Computed values

* 2×1-reconstructed Ge(001), otherwise Cl-terminated, reaction SiH2Cl2(g) → SiHCl2* + H* (dissociative adsorption) at the two atoms of one dimer (bare Ge and bare Ge), 2.56 nm² cell: transition-state theory on RPBE//r²SCAN+rVV10 (remark: r2SCAN+rVV10 missed its lab check on barriers) log10 of the reaction rate per free site in s⁻¹ from the gas at 1 Torr and 300 °C -7.3, log10 of the reaction rate per free site in s⁻¹ from the gas at 1 Torr and 400 °C -6.1, log10 of the reaction rate per free site in s⁻¹ from the gas at 1 Torr and 500 °C -5.1
* Mg2Cu3Si [P63/mmc]: RPBE (remark: not checked against measurements) G/A (ballistic) across (0001) 0.625 ×10¹⁵ S/m², G/A (ballistic) across (10-10) 0.383 ×10¹⁵ S/m², G/A (ballistic) across (11-20) 0.397 ×10¹⁵ S/m², G/A (ballistic) across (10-11) 0.465 ×10¹⁵ S/m², ballistic conductance per area, mean over all planes 0.490 ×10¹⁵ S/m²
* RuAl [Pm-3m], randomly distributed Mo_Al substitutional defects, 6.1 per 100 lattice sites, or 12% of the Al sites: GGA-PBEsol root mean square deviation (RMSD) of atomic positions from the lattice sites 0.03 Å, largest principal strain against the perfect crystal at equal volume (in any cell, uncertain by up to 2 points) 0.1 %
* an extra Cu atom in amorphous WO3, mean over cells' lowest sites: PBEsol on r²SCAN geometries (remark: not checked against measurements; a learned potential made the glass) E(+2/+1) - E_VBM 1.26 eV
* SiHF3(a) → SiHF2(a) + F(a) on the Rh(111) facet: optB88-vdW//rev-vdW-DF2 (remark: not checked against measurements) ΔE of reaction with adsorbates at infinite separation 0.73 eV
* the gas-phase protolysis Ir(EtCp)(cod) + N2H4 → Ir(NH2NH)(cod) + EtCpH, EtCpH: 1-ethylcyclopentadiene, cod: 1,5-cyclooctadiene: transition-state theory with Eckart tunneling on ωB97M-V//ωB97X-D3(BJ) (remark: this method missed its lab check on rates) log₁₀[k∞(100 °C)/(cm³ molec⁻¹ s⁻¹)] -34.8, log₁₀[k∞(200 °C)/(cm³ molec⁻¹ s⁻¹)] -30.6, log₁₀[k∞(300 °C)/(cm³ molec⁻¹ s⁻¹)] -27.8, log₁₀[k∞(400 °C)/(cm³ molec⁻¹ s⁻¹)] -25.8
* palladium at the [1-10] tilt Σ3 (111) symmetric coincidence-site-lattice grain boundary in BCC Mo, one solute atom per 0.69 nm²: RPBE (remark: the same calculation in r2SCAN missed its lab check) min E_seg vs. substitutional solute in bulk Mo (E_seg < 0: segregation favored) -1.22 eV
* gaseous FeMe⁻, quintet, anion of: methyliron: ωB97X-D3(BJ) zero point energy (ZPE) 0.894 eV, lowest harmonic vibrational frequency 434 cm⁻¹, maximum harmonic wavenumber ν̃_max 3057 cm⁻¹
* amorphous HfO2 with 6.7 OH per nm², reaction O-H* + MoO2Cl2 → O-MoO2Cl* + HCl at a full inhibitor layer of aniline (bound by aniline + OH* → C6H6N* + H2O; 4.2 per nm²), 1.19 nm² cell, gas at 10 Pa: transition-state theory on rev-vdW-DF2//r²SCAN+rVV10 (remark: not checked against measurements; an unconfirmed saddle; one patch of a glass that a learned potential made; with estimated vibrations) Arrhenius Ea of the reaction from the adsorbed state at 400 °C 0.56 eV, log k (base 10, k in s⁻¹) for the surface reaction from the adsorbed state at 400 °C 6.5, log10 of the reactive sticking coefficient at 400 °C -8.4
* adsorbed SiCl4 on the Si-terminated (111) surface of C54-phase TiSi2 at a preadsorbed Si coverage of 8.8 atoms nm⁻², 1.36 nm² cell: rev-vdW-DF2 (remark: this method missed its lab check on clean surfaces) adsorption energy ΔE_ads (exothermic negative) -0.39 eV, adsorption energy difference from the bare surface (positive if weaker) -0.01 eV
* bare Pnma-NiSi(010) (shortest cell edge along b), N atom (bonded to 2 H and C) of intact adsorbed aniline, coverage 0.89 per nm²: RPBE ΔSCF on r²SCAN+rVV10 geometries (remark: not checked against measurements; the thin slab distorts; the surface is metastable, as it has a lower form) core-level N 1s binding-energy shift (relative to N bonded to 2 H and C in gaseous aniline, after adding the adsorbate-free surface's work function) -0.75 eV
* gas-phase reaction SiH3(NMe2) → SiH2 + HNMe2: PBE0-D3(BJ) modulus of the imaginary harmonic frequency of the transition structure 1540 cm⁻¹, transition-state Si-H bond length (bond being broken) 1.606 Å, transition-state Si-N bond length (bond being broken) 1.879 Å, RTS(N-H) for bond formation 1.404 Å
* InP [P6_3mc], I2 stacking fault on (0001): r²SCAN expansion normal to the fault plane -0.018 Å, −eΔφ across the fault, going toward the cation face (φ = electrostatic potential) -0.032 eV
* Ir_2 on Si(111):CH3, one CH3 per outermost Si atom, lowest form found, unreacted with the surface: HSE06+D3(BJ)//r²SCAN+rVV10 (remark: the same calculation in r2SCAN+rVV10 missed its lab check; rests on an intact structure that is metastable against reacting with the surface) binding energy per atom relative to free atoms (positive = bound) 2.19 eV
* gas-phase reaction SnH3(NEt2) → SnH2(NEt2) + H: a collision-limit estimate on PBE0-D3(BJ) (remark: not checked against measurements) upper limit of log10 k∞ (k∞ in s⁻¹) at 200 °C -14.5, upper limit of log10 k∞ (k∞ in s⁻¹) at 300 °C -9.0, upper limit of log10 k∞ (k∞ in s⁻¹) at 400 °C -5.2
* amorphous In-Ga-Zn oxide (In:Ga:Zn = 2:3:1), O vacancy holding one H (charge 0; as H on metal; the missing O was bonded to 2 In, 1 Ga and 1 Zn; nearest metals In at 1.9 Å, In at 2.0 Å, In at 2.6 Å, In at 2.8 Å and Ga at 3.4 Å): r²SCAN (remark: not checked against measurements; a learned potential made the glass; this form is never the stable one in HSE06) square root of the second central moment of the full EPR spectrum due to In, Ga and H hyperfine interactions 223.6 mT, standard deviation σ of the entire In, Ga and H hyperfine pattern in ESR after removing the nucleus with the largest contribution 84.9 mT, participation ratio (PR) of the spin density as a fraction of a roughly 170-atom cell 0.055
* gaseous Co(CO)(NO)(SMe2), name: carbonyl(dimethyl sulfide)(nitrosyl)cobalt: ωB97M-V//ωB97X-D3(BJ) (remark: spin-contaminated) Co 3d character of the orbital vacated on vertical ionization 91 %, Co 4s character of the orbital vacated on vertical ionization 6 %, root-mean-square (RMS) radius of the orbital from which the electron is removed in vertical ionization 0.9 Å
* t-Hf0.5Zr0.5O2:Er (P42/nmc) with 6.25% Er on the cation sublattice and 1.56% charge-compensating V_O on the O sublattice, stress-free, one quasi-random Hf15Zr15Er2O63 cell: r²SCAN+rVV10 (remark: not checked against measurements) shortest cell edge in the pseudocubic setting 5.078 Å, median of the three pseudocubic lattice parameters 5.086 Å, longest pseudocubic lattice constant 5.165 Å
* bare α-Al2O3(0001) slab, ordered monolayer of the sulfonic acid C6H6O3S (R-SO3H → RSO3* + H*, R = phenyl, H* on a surface anion), 3.41 molecules per nm², 2 per cell: optB88-vdW on rev-vdW-DF2 geometries (remark: this kind of calculation missed its lab check; such changes were mostly too negative) work function shift relative to the uncoated surface, from the vacuum potential step in the absence of band bending -0.59 eV
* amorphous InGaZnO4 (cooled at 3 K/ps), O atom (bonded to 1 In and 3 Zn; 3.43 Å from the defect) at interstitial H (charge -1; as a hydroxyl; nearest metals Zn at 2.3 Å, Zn at 2.6 Å, Zn at 2.6 Å, In at 2.7 Å and Zn at 2.9 Å): r²SCAN (remark: such values missed their lab check; a learned potential made the glass; metals trap two of the electrons, and in HSE06 such forms are almost never as stable as charge +1; includes a lasting rearrangement of the glass) C_Q(¹⁷O) 3.22 MHz, quadrupolar asymmetry parameter ηQ 0.57
* gas-phase reaction SnCl(NMe2)3 → Sn(NMe2)3 + Cl: a collision-limit estimate on PBE0-D3(BJ) (remark: not checked against measurements) upper limit of log10 k∞ (k∞ in s⁻¹) at 200 °C -22.8, upper limit of log10 k∞ (k∞ in s⁻¹) at 300 °C -15.8, upper limit of log10 k∞ (k∞ in s⁻¹) at 400 °C -10.9
* cyclo[C(CH2CH3)(SiI2)CHCHCHCH](ad) → C2H5C5H4(ad) + SiI2(ad) on NiSi2(111) (Si-terminated): rev-vdW-DF2 (remark: a reactant or product has no intact minimum) breaking C-Si bond distance at the TS 2.37 Å, TS imaginary mode frequency with a frozen slab (absolute value) 178 cm⁻¹, total net Bader charge of the adsorbed species in the TS geometry -0.53 e, ZPE(TS) − ZPE(reactant state) -0.06 eV
* amorphous In-Ga-Zn-O (In:Ga:Zn = 2:1:1), Zn atom (bonded to 5 O; to 4 O without the defect; 2.62 Å from the defect) at interstitial H (charge -1; as a hydroxyl; nearest metals Ga at 2.3 Å, Ga at 2.4 Å, Zn at 2.6 Å, Zn at 2.6 Å and Zn at 2.6 Å): r²SCAN (remark: such values missed their lab check; a learned potential made the glass; it may ionize in a larger cell; metals trap two of the electrons, and in HSE06 such forms are almost never as stable as charge +1) ⁶⁷Zn C_Q 16.0 MHz, quadrupolar asymmetry parameter ηQ 0.25
* clean Au(111), ordered monolayer of the phosphonic acid C12H27O3P (R-PO(OH)2 → RPO3H* + ½ H2, R = dodecyl), 3.43 molecules per nm², 1 per cell: rev-vdW-DF2 (remark: without the herringbone reconstruction) tail gauche bond count 0 per cell, mean count of surface attachment bonds 2 per molecule, mean d(O_mol–Au_surf) 2.29 Å
* the (11-27)[1-100] symmetric tilt grain boundary in hcp Ru: GGA-PBEsol (remark: the same calculation in r2SCAN missed its lab check) interfacial energy of the grain boundary 2.298 J/m²
* dissociative electron ionisation of an isolated NiI2 molecule giving neutral NiI, I⁺ and 2 outgoing electrons: ωB97M-V//ωB97X-D3(BJ) (remark: not checked against measurements; includes a large, rough spin-orbit shift) thermochemical threshold Eth(0 K) 12.55 eV
* the gas-phase dissociative ionization e⁻ + CoH(CO)4 → CoH(CO)3 + CO⁺ + 2 e⁻: ωB97M-V//ωB97X-D3(BJ) (remark: not checked against measurements) thermochemical threshold Eth(0 K) 15.56 eV
* substitutional Ga at the Mo site 1.5 Å below the Si-terminated Mo3Si(110) surface, Ga relaxes off the site: r²SCAN+rVV10 on rescaled rev-vdW-DF2 geometries (remark: the same calculation in rev-vdW-DF2 missed its lab check on pure metals) formation energy of substitutional Ga at the Mo site relative to GaH3(g) − 3/2 H2(g) and Mo(s) -0.85 eV, E_seg (vs. equivalent site 4.1 Å deep, negative when this site is preferred) -0.81 eV
* clean Cu(111), reaction HfCpCl3 → HfCl3* + C5H5* (HfCpCl3 = trichloro(cyclopentadienyl)hafnium) at a full inhibitor layer of aniline (bound by aniline → C6H6N* + ½ H2; 5.4 per nm²), less one molecule per cell,, 1.48 nm² cell: optB88-vdW//r²SCAN+rVV10 (remark: not checked against measurements; the top may be a constrained point on the way into the layer) ΔE‡ relative to the separated reactants 1.88 eV, activation energy from the adsorbed state 2.61 eV, inhibitor-induced shift in transition-state energy (inhibited minus uninhibited surface, each at its best site) 1.70 eV
* electron-impact fragmentation of CoBr(CO) gas into the anion CoBr⁻ and the cation CO⁺: B2GP-PLYP-D3(BJ)//ωB97X-D3(BJ) (remark: not checked against measurements; a ground state's spin is unsure) thermochemical threshold Eth(0 K) 14.93 eV
* Al(CH3)2F* → Al(CH3)F* + CH3* on Al/Ni-terminated NiAl(110): r²SCAN+rVV10//rev-vdW-DF2 (remark: the same calculation in rev-vdW-DF2 missed its lab check) activation energy from the adsorbed reactant 0.22 eV, saddle-point energy with respect to the gaseous reactant -1.25 eV
* a 6-atom Ti cluster on bare TiC(100), lowest heaped or upright form: r²SCAN+rVV10 minimum Ti–Ti distance within the cluster 2.50 Å, nearest-neighbor distance to a surface C atom 2.05 Å, Bader net charge on the supported cluster (positive = electron-deficient) 2.94 e, ms of the cluster (Hirshfeld, net) 1.2 μ_B, adhesion energy relative to the free cluster frozen in its supported geometry (positive = bound) 13.13 eV